hexagonal Cu1 Nb1 S2 (P6_3/mmc), point defect V_S (q = 0), S-rich chemical potentials / r2SCAN / defect formation enthalpy ΔHf 4.06 eV
cubic Nb1 O1 (Pm-3m), point defect V_O (q = 0), O-rich chemical potentials / r2SCAN / defect formation enthalpy ΔHf 6.08 eV
orthorhombic Mg3 S4 Zn1 (Pmn2_1), point defect V_Zn (q = 0), Zn-rich chemical potentials / r2SCAN / defect formation enthalpy ΔHf 5.01 eV
MgSiF6 (R-3), neutral Si vacancy, Si-rich / r²SCAN+rVV10 / defect formation enthalpy ΔHf 20.80 eV
monoclinic Al1 Cd2 Cu1 S3 Se1 (Cm), point defect V_Cu (q = 0), Cu-rich chemical potentials / r2SCAN / defect formation enthalpy ΔHf 0.74 eV
rhombohedral Co1 Ga1 La2 O6 (R-3), point defect V_O (q = 0), O-rich chemical potentials / r²SCAN+rVV10 / defect formation enthalpy ΔHf 4.70 eV
triclinic Ca4 Na1 Nb1 O25 Si5 Ti4 (P1), point defect V_O (q = 0), O-rich chemical potentials / r²SCAN+U / defect formation enthalpy ΔHf 5.66 eV
thenardite-type Cd2SiO4, point defect V_O (q = 0), O-rich chemical potentials / r2SCAN / defect formation enthalpy ΔHf 4.90 eV
monoclinic InGaO3 (C2/m), point defect V_O (q = 0), O-rich chemical potentials / r2SCAN / defect formation enthalpy ΔHf 4.30 eV
rhombohedral Al1 Mg1 O4 Sc1 (R3m), point defect V_O (q = 0), O-rich chemical potentials / HSE06 / defect formation enthalpy ΔHf 6.50 eV
Ca4ZrN4 (P-1), neutral N vacancy, N-rich / r2SCAN / defect formation enthalpy ΔHf 2.83 eV
Pd2HfGa (P63/mmc), neutral Hf vacancy, Hf-rich / r2SCAN / defect formation enthalpy ΔHf 3.49 eV